First-principles data

## A15 GaV3
PBE results
formation energy: -0.2 eV per atom

## SnGe2Te3 in No. 123, under 8 GPa
r2SCAN results
lattice constant a: 4.149 Å
lattice constant c: 17.58 Å
density: 7.099 g/cm³
mean distance to the nearest neighbour: 2.892 Å
shortest distance from Sn to its first shell of neighbours: 2.934 Å
longest distance from Sn to its first shell of neighbours: 2.983 Å